Computed values

crystal, symmetry, system, method, remark, result, measured
EuS₂, I4/mcm, -, r2SCAN+rVV10, the magnetic order is undecided, magnetic moment 2.33 μ_B/atom, -
HBr phase III, Cmc2₁, -, r2SCAN+rVV10, -, mass density 3.13 g/cm3; ΔE vs. competing phases -179 meV/atom; E_coh 2.17 eV atom⁻¹, "HBr (cubic, Fm-3m): density = 2.78 g/cm³ (100 K)"
Mn3Se4, Fd-3m, -, r2SCAN+rVV10, the magnetic order is undecided, magnetic moment 1.14 μ_B/atom, -
GdCdAl₃, I4mm, -, r2SCAN meta-GGA, -, mass density 5.61 g/cm3; ΔE vs. competing phases 98 meV/atom; E_coh 3.44 eV atom⁻¹; DOS at the Fermi level 0.38 per eV per atom, -
CuNi(SeO₃)₂, P2₁/c, -, r2SCAN+U, the magnetic order is undecided, max. atomic moment 1.71 μB; magnetisation μ0M 0.10 T; min(E_non-FM) − EFM -7 meV per magnetic atom, -
HfNiGe, Pnma, -, r2SCAN meta-GGA, -, mass density 11.36 g/cm3; ΔE vs. competing phases 42 meV/atom; E_coh 5.75 eV atom⁻¹; DOS at the Fermi level 0.12 per eV per atom, -
SrZn₂, Fd3̄m, -, r2SCAN meta-GGA, -, magnetic moment 0.00 μ_B/atom, -
BeB₂O₄, R3̄, -, HSE06 hybrid DFT, -, magnetic moment 0.00 μ_B/atom, -
Ho₃W₂B₁₀, P6/mmm, -, DFT (PBE), -, modulus of rigidity (G) 193 GPa; E-modulus 451 GPa, -
K4Cr3O6Cl7, P-1, -, r2SCAN meta-GGA, -, ΔHf -1.84 eV atom⁻¹, -
ScGaO₃, R3c, -, DFT (PBE), -, volume 11.0 Å3/atom, -
LiNd2OsO6, P21/c, -, r2SCAN meta-GGA, -, modulus of rigidity (G) 60 GPa; E-modulus 156 GPa, -
GdSF, P4/nmm, -, DFT (PBE), -, bulk modulus K 100 GPa, -
Sc₂Hf₅O₁₃, P1, -, "r2SCAN, of the electrons alone, at long wavelengths", -, n 2.148; optical birefringence 0.018, -
CsZn2PS, I4mm, -, r2SCAN+rVV10, -, volume 23.5 Å3/atom, -
GdFe₄Ni₂Ga₆, Immm, -, r2SCAN meta-GGA, -, magnetic moment 0.00 μ_B/atom, -
Li4CaEuPb2, P4/mmm, -, r2SCAN meta-GGA, -, magnetic moment 0.00 μ_B/atom, -
Tc₃AlC, Pm3̄m, -, r2SCAN meta-GGA, -, mass density 8.36 g/cm3; ΔE vs. competing phases 265 meV/atom; E_coh 6.03 eV atom⁻¹; DOS at the Fermi level 0.63 per eV per atom, -
Fe₄Ni₅Si₃, Imm2, -, r2SCAN meta-GGA, -, volume 11.1 Å3/atom, -
MgBeB, F4̄3m, -, DFT (PBE), -, volume 11.9 Å3/atom, -
LiNi₂O₄, R3̄m, -, r2SCAN+U, -, theoretical energy band gap 0.17 eV, -
FeTcF₇, P1̄, transition: Néel, "r2SCAN+U fit to orders, mean field", -, MFA antiferromagnetic transition temperature T_N by energy-mapping analysis 313 K, -
Li2MnSnSe4, Pmn21, -, r2SCAN meta-GGA, -, volume 25.5 Å3/atom, -
Na2NpO4, Cmmm, -, r2SCAN meta-GGA, -, max. atomic moment 0.92 μB; magnetisation μ0M 0.00 T; min(E_non-FM) − EFM -7 meV per magnetic atom, -
K₄CrSe₂Cl₃, R3̄m, compare: mixture, DFT-LDA, -, theoretical LDA band gap 0.84 eV, -
Na4Ni3F12, R-3, -, r2SCAN+U, -, mass density 3.65 g/cm3, -
LaMnCuGe₂, I4̄m2, "double counting: fixed, kelvin: 600", "PBEsol+DMFT at 600 K with a fixed double counting, paramagnetic", -, charge gap of the paramagnetic DMFT solution 0.0 eV; maximum single-axis long-lived local moment of the paramagnetic phase from DMFT 3.3 μB; maximum DMFT instantaneous local moment √⟨m_z²⟩ 3.52 μB, -
VSb₂, I4/mcm, -, DFT-LDA, -, mass density 8.55 g/cm3; DOS at the Fermi level 0.89 per eV per atom, -
Ta4VGeC4, P3m1, -, r2SCAN meta-GGA, -, volume 11.9 Å3/atom, -
K2NiF4, I4/mmm, -, HSE06 hybrid DFT, -, magnetic moment 0.00 μ_B/atom, -
Ca₂Ni₃Ge₂Si₂, Cmcm, -, r2SCAN meta-GGA, -, mass density 5.10 g/cm3; ΔE vs. competing phases 21 meV/atom; E_coh 4.51 eV atom⁻¹; DOS at the Fermi level 0.48 per eV per atom, -
Mn7V2O10, P-1, -, r2SCAN+U, the magnetic order is undecided, magnetic moment 0.26 μ_B/atom, -